## Hf4Ru (I4/m, No. 87)
HSE06 results
calculated band gap: 0.00 eV

## GeSi2 (Imma, No. 74), -1% uniaxial strain along [010]
revTPSS results
calculated smallest direct gap: 0.870 eV

## HfTi3Cu2 (P4mm, No. 99)
r2SCAN results
resistivity times mean free path, ρλ (along c): 35.64 10⁻¹⁶ Ω m²

## Ga2S5 (I4/m, No. 87)
PET-MAD-S 1.6+D3(BJ) (machine-learned potential) results
bulk modulus: 36 GPa